formula, theory, remark, "Ead, free-atom reference (negative for exothermic adsorption) [eV]"
single Co adatom on the Cu(111) surface alloy with 25 at.% Ta in the outermost layer, DFT-PBEsol, "the same calculation in r2SCAN+rVV10 missed its lab check on metal adatoms; the adatom is metastable, as it's lower once it enters or rearranges the surface; functionals disagree on its spin; the added element's arrangement is assumed", -4.431
individual O atom on the (110) surface of Ir, DFT-PBEsol, not checked against measurements, -5.994
a single V adatom on monolayer h-BN, rev-vdW-DF2, the same calculation in r2SCAN+rVV10 missed its lab check on metal adatoms, -0.788